Computed values

Compound	Symmetry	Method	Volume [Å³ per atom]
MoWTa2C4	P3m1	r²SCAN	11.0